| Formula | Space group | System | Functional | Remark | Result | observed |
|---|---|---|---|---|---|---|
| As3 In7 Sb4 | C2/m, No. 12 | Sn atom occupying an In lattice site (next to 1 As and 5 Sb), substituted fraction x = 1/21 | PBEsol | - | energy of substitution -0.04 eV | - |
| Au6 Pd2 Ta1 (100) surface | C2/m, No. 12 | film 11.7 angstroms in thickness | r2SCAN | doubtful | DOS within ~0.2 eV of EF 0.464 states/eV per atom | - |
| Si1 Sn1 | Cm, No. 8 | Ga atom occupying a Sn lattice site (next to 4 Si), Ga doping level: 12.5% | PBEsol | - | DOS within ~0.4 eV of EF 0.155 states/eV per atom | - |
| Rh1 Sn1 Zn1 | F4̄3m, No. 216 | neutral Zn self-interstitial, 24-atom host supercell | r2SCAN | - | DOS within ~0.4 eV of EF 0.391 states/eV per atom | - |
| monoclinic arsenic telluride | - | Cd atom occupying an As lattice site (6-fold site), substituted fraction x = 1/12 | HSE06+D3(BJ) | - | computed largest energy gap near the Fermi level 0.820 eV; computed electronic gap between occupied and empty levels 0.000 eV | undoped As2Te3 (C2/m): band gap = 1.0 eV (298 K) |
| Sb1 Y1 Zr1 | I4/mmm, No. 139 | neutral Y monovacancy, 30-atom supercell, elemental reference states | MACE-MPA-0 (machine-learned potential) | - | E_form 2.35 eV | - |
| Ag7 Au2 Ga2 (010) surface | C2/m, No. 12 | film 4.0 angstroms in thickness | PBEsol | - | surface formation energy 1.17 J/m2 | - |
| Pt5 Sn2 | P4/mmm, No. 123 | Bi atom occupying a Sn lattice site (12-fold site), Bi doping level: 12.5% | SG4 | - | DOS within ~0.4 eV of EF 0.309 states/eV per atom | - |
| L10 NbIr | - | vanadium atom occupying a Nb lattice site, substituted fraction x = 1/16 | HSE06 | - | DOS within ~0.4 eV of EF 0.636 states/eV per atom | - |
| Al1 N2 Ti1 (112̄0) surface | R3̄m, No. 166 | film 8.7 angstroms in thickness | TM | - | DOS within ~0.2 eV of EF 0.442 states/eV per atom | - |
| Hg2 Se1 Te5 Zn4 | Cm, No. 8 | Al atom occupying a Hg lattice site (next to 2 Se and 2 Te), substituted fraction x = 1/6 | r2SCAN | doubtful | energy of substitution -0.25 eV | - |
| ScCuSSe | C2/m | (100) surface, 12.4 Å film | r2SCAN | - | surface formation energy 0.39 J/m2 | - |
| Co3 Ir2 Rh1 (112̄0) surface | P3m1, No. 156 | film 7.9 angstroms in thickness | PBEsol | - | work function Φ 4.71 eV | - |
| Co1 Fe2 Ni3 | P3̄m1, No. 164 | - | EAM (force field) | without LO-TO splitting | ω_max(Γ) 304 1/cm | - |
| WMo7N4 | Pmm2 | neutral W-on-Mo antisite (site 7 of 7), 24-atom cell, from the pure elements | OFR2 | doubtful: it includes the strain energy of another functional's geometry | E_form 0.36 eV | - |
| Ga1 Mg4 Pt2 Si1 | P6̄m2, No. 187 | neutral antisite Ga on the Mg sublattice (next to 3 Ga, 4 Mg and 4 Pt), 32-atom host supercell | HSE06 | - | DOS within ~0.4 eV of EF 0.164 states/eV per atom | - |
| Pt2 S3 Se3 V1 | Cm, No. 8 | 2D form, layer number N = 1 | HSE06+D3(BJ) | - | total magnetic moment per atom 0.11 μ_B/atom | - |
| In2TiF6 | C2/m | S substituting for F (site 1 of 2), 1 in 18 | vdW-DF-C09 | - | maximum local spin moment 0.235 Bohr magnetons | - |
| Ba1 In1 Pt1 Zn1 | R3m, No. 160 | - | r2SCAN+SOC | - | enthalpy of formation -0.63 eV/atom | - |
| Au2 In1 (101) surface | I4/mcm, No. 140 | film 11.4 angstroms in thickness | LDA | - | DOS within ~0.2 eV of EF 0.376 states/eV per atom | - |
| Ba1 Ni1 Sn2 | R3̄m, No. 166 | - | PET-OMat-S (machine-learned potential) | - | min. optical phonon freq. at Γ (imag. as negative) 81.69 1/cm | - |
| B3 magnesium telluride | - | Cl atom occupying a Te lattice site, substituted fraction x = 1/16 | BEEF-vdW | doubtful: it includes the strain energy of another functional's geometry | energy of substitution 0.64 eV | - |
| C6 Ge4 Si3 Sn3 | Cm, No. 8 | - | PET-MAD-S 1.6 (machine-learned potential) | - | bulk modulus B0 129 GPa | - |
| trirutile zinc tantalate | - | - | M06 | - | computed largest energy gap near the Fermi level 5.266 eV; computed electronic gap between occupied and empty levels 5.266 eV | ZnTa2O6 (Pbcn): band gap = 4.36 eV |
| Mo2 Nb1 Ti1 | Fm3̄m, No. 225 | neutral antisite Ti on the Nb sublattice, 32-atom host supercell | r2SCAN | - | DOS within ~0.4 eV of EF 1.187 states/eV per atom | - |
| Ti4Mn3Rh | Pmmm | Cu substituting for Mn (site 1 of 2), 1 in 12 | PBEsol | - | DOS within ~0.4 eV of EF 0.812 states/eV per atom; spin polarization near the Fermi level -9.39 %; net μ_spin per cell 1.172 Bohr magnetons; maximum local spin moment 0.212 Bohr magnetons | - |
| Ga2 Ni1 Rh3 | P4/mmm, No. 123 | Sn atom occupying a Ga lattice site, substituted fraction x = 1/8 | HSE12 | - | DOS within ~0.4 eV of EF 0.202 states/eV per atom; spin polarization near the Fermi level -30.87 %; net μ_spin per cell 6.91 Bohr magnetons; maximum local spin moment 1.462 Bohr magnetons | - |
| Ag2 Mg3 Sr1 | P6/mmm, No. 191 | neutral N interstitial defect, 36-atom supercell, elemental reference states | HSE06 | doubtful: it includes the strain energy of another functional's geometry | E_form -0.50 eV | - |
| Ge2 Ni2 Pd1 Pt1 Si2 | Pm, No. 6 | - | PBEsol | - | DOS within ~0.4 eV of EF 0.316 states/eV per atom; energy relative to the composition-weighted average of PtPdNi₂Ge₄ and PtPdNi₂Si₄ in their Pm forms 10.36 meV per atom | - |
| C1 Sc4 Sn2 (001) surface | I4/mmm, No. 139 | film 7.4 angstroms in thickness | PET-MAD-S 1.6 (machine-learned potential) | - | surface formation energy 0.78 J/m2 | - |
| Li4 Os4 Pb3 Sn1 V4 | P4̄3m, No. 215 | - | r2SCAN | - | volume 15.3 Å3/atom | - |
| Mn1 Rh3 Zr4 | P4/mmm, No. 123 | - | MACE-MPA-0 (machine-learned potential) | - | second-order elastic constant C44 41.91 GPa; polycrystalline Poisson's ratio ν (Hill average) 0.364; speed of sound (longitudinal, polycrystalline) 4.743 km s⁻¹; polycrystalline shear wave velocity 2.191 km s⁻¹; θD^el 282.7 K | - |